Simulation summary

With r2SCAN+rVV10, we obtain for H₂ on α-quartz SiO₂(0001) with 9.7 geminal silanols per nm² (molecular adsorbate, areal density 0.70 nm⁻²) (remark: this method missed its lab check) an adsorption energy, negative when adsorption is favourable of -0.07 eV.
Calculations on SiMe3F adsorbed on Si(100)-(2×1), with one H on each dimer atom (coverage 0.85 per nm², intact) with r2SCAN+rVV10 (remark: not checked against measurements) yield an adsorption energy, negative when adsorption is favourable of -0.33 eV.